First-principles data

crystal & functional & remark & thermodynamic energy threshold E_thr at 0 K [eV] \\
\hline
gas-phase ion-pair dissociation e⁻ + OsI₃ → OsI₂⁺ + I⁻ + e⁻ & r2SCAN-D4//ωB97X-D3(BJ) & not checked against measurements & 7.73 \\
gas-phase electron-impact dissociative ionization GaH₃(CO) + e⁻ → H⁺ + GaH₂(CO) + 2e⁻ & r2SCAN-D4//ωB97X-D3(BJ) & not checked against measurements & 16.50 \\
the gas-phase dissociative ionization e⁻ + TiMeF3 → TiMeF2 + F⁺ + 2 e⁻ & PBE0-D3(BJ)//ωB97X-D3(BJ) & not checked against measurements & 23.33 \\
gas-phase dissociative electron attachment e⁻ + SiF(NMe2)3 → Si(NMe2)3 + F⁻ & B2GP-PLYP-D3(BJ)//ωB97X-D3(BJ) & not checked against measurements & 3.61 \\